## monoclinic W<sub>4</sub>MoSi<sub>10</sub> (001) surface (space group C2/m), film thickness 14.8 Å
SCAN+rVV10 results
average DOS within approximately ±0.2 eV of the Fermi level: 0.341 states/eV per atom

## orthorhombic La<sub>2</sub>Co<sub>4</sub>SiGeN<sub>2</sub> (space group Amm2)
MACE-MPA-0 (machine-learned potential) results
atomic volume: 14.0 Å3/atom

## Mg4RhCu3 (space group P4/mmm), neutral Cu vacancy (site 1 of 3), 32-atom cell
WC results
average DOS within approximately ±0.4 eV of the Fermi level: 0.393 states/eV per atom

## tetragonal Ti<sub>3</sub>Ag (100) surface (space group P4/nmm), film thickness 4.3 Å
HSE03 results
remark: doubtful: the cell's symmetry or starting geometry may have kept it from a lower structure
average DOS within approximately ±0.2 eV of the Fermi level: 0.840 states/eV per atom

## Ag4SnSb (space group P4/mmm), (110) surface, 7.8 Å film
r2SCAN+D3(BJ) results
surface energy γ: 0.67 J/m2

## hexagonal dipotassium ditelluride (11-20) surface (space group P6<sub>3</sub>/mmc), film thickness 8.3 Å
N12 results
theoretical minimum vertical band gap: 0.812 eV

## hexagonal tricobalt nitride (space group P6<sub>3</sub>22), arsenic incorporated on the nitrogen sublattice (As<sub>N</sub>), dopant: As, 16.7%
r2SCAN results
average DOS within approximately ±0.4 eV of the Fermi level: 0.866 states/eV per atom
electron spin polarization in an energy window around E<sub>F</sub>: -48.48 %
M<sub>tot</sub> per cell: 23.66 μ_B
max. atomic spin moment m<sub>s</sub>: 1.412 μ_B

## tetragonal MgInAl (space group I4mm), neutral aluminum-on-magnesium antisite defect (Al<sub>Mg</sub>), 27-atom host supercell, chemical potentials taken from the elemental phases
HSE06 results
remark: doubtful: it includes the strain energy of another functional's geometry
formation enthalpy: 0.36 eV